## gas-phase reaction Si(CH3)3(N(CH3)2) + SiH(OSiH3)3 → SiH(CH3)3 + Si(OSiH3)3(N(CH3)2), second reactant: a molecular model of a hydride; surface modeled: silica
ωB97X-D3(BJ) results
length of the reacting Si–N bond in the first reactant: 1.74 angstrom
Mayer bond order of the reacting Si-N bond in the first reactant: 1.07
Hirshfeld charge of Si in the first reactant: 0.41 e
length of the silicon–hydrogen bond that reacts in the second reactant: 1.47 angstrom
Si-H Mayer BO (reacting bond, reactant 2): 0.97
Hirshfeld charge of the reacting Si atom in the second reactant: 0.56 e

## second intermediate in the aqueous cleavage of the Si-N bond of Si(NH2)3-NHSiH3 (a cluster model of silicon nitride) by water (helped by F⁻), 3 further explicit waters, etchant at 1 mol/L, associative path; at this point: adduct
B3LYP-D4/C-PCM results
Si-N bond distance (bond to the leaving group): 1.974 angstrom
silicon–oxygen distance in the new bond: 1.670 angstrom
angle subtended at the central atom by the added group and the leaving group: 92 deg

## the first transition state in the aqueous cleavage of the Si-N bond of Si(NHSiH3)(NH2)2-NHSiH3 (a cluster model of silicon nitride) by F⁻, 3 further explicit waters, etchant at 1 mol/L, associative path; at this point: Si-F forms
B3LYP-D4/C-PCM results
Si-N bond distance (bond to the leaving group): 1.779 angstrom
unsigned wavenumber of the imaginary mode: 124 cm⁻¹
silicon–fluorine separation along the forming bond: 2.215 angstrom
attack angle relative to the bond to the leaving group: 179 deg

## transition state 2 of the Si(NH2)3-NH2 + H2PO4⁻ reaction in water (Si-N cleavage, silicon nitride cluster model), 3 further explicit waters, etchant at 1 mol/L, associative path; at this point: Si-N breaks
B3LYP-D4/C-PCM results
Si-N bond distance (bond to the leaving group): 2.736 angstrom
unsigned wavenumber of the imaginary mode: 97 cm⁻¹

## first intermediate in the aqueous cleavage of the Si-N bond of SiF3-N(SiH3)2 (a cluster model of silicon nitride) by HF with HCl, 3 further explicit waters, etchant at 1 mol/L, its parts already together, associative path; at this point: adduct
B3LYP-D4/C-PCM results
Si-N bond distance (bond to the leaving group): 1.724 angstrom

## sixth transition state in the aqueous cleavage of the Si-N bond of Si(NH2)F2-NH2 (a cluster model of silicon nitride) by F⁻, 3 further explicit waters, etchant at 1 mol/L, associative path; at this point: H transfer
B3LYP-D4/C-PCM results
Si-N bond distance (bond to the leaving group): 1.992 angstrom
unsigned wavenumber of the imaginary mode: 855 cm⁻¹

## intermediate in the aqueous cleavage of the Si-N bond of Si(NH2)2F-NHSiH3 (a cluster model of silicon nitride) by OH⁻, no further explicit waters, etchant at 1 mol/L, associative path; at this point: adduct
B3LYP-D4/C-PCM results
Si-N bond distance (bond to the leaving group): 1.763 angstrom
silicon–oxygen distance in the new bond: 1.779 angstrom
angle subtended at the central atom by the added group and the leaving group: 91 deg

## third transition state in the aqueous cleavage of the Si-N bond of Si(NHSiH3)2(OH)-NHSiH3 (a cluster model of silicon nitride) by NH2OH (by its O), 3 further explicit waters, etchant at 1 mol/L, associative path; at this point: Si-N breaks
B3LYP-D4/C-PCM results
Si-N bond distance (bond to the leaving group): 2.567 angstrom
unsigned wavenumber of the imaginary mode: 114 cm⁻¹